Simulation summary

Q: What does BEEF-vdW give for the (11-20) surface of BeZn2SeTe2 [P3m1] (10.2 Å film) (remark: doubtful: it includes the strain energy of another functional's geometry)?
A: The surface energy per unit area is 0.30 J m-2.

Task: estimate the r2SCAN result for the PdAu2(11-20) surface [R-3m, rhombohedral] (4.3 Å thick layer).
Answer: surface energy per unit area 1.35 J m-2